{"formula": "FeYSi", "sg": "P4/nmm", "xc": "SevenNet-l3i5 (machine-learned potential)", "ΔEf [eV/atom]": -0.67}
{"formula": "PdV6Sb", "sg": "Pm-3", "xc": "r2SCAN", "spin polarization ratio near the Fermi energy [%]": 1.93, "highest spin moment of any atom [μ_B]": 0.435}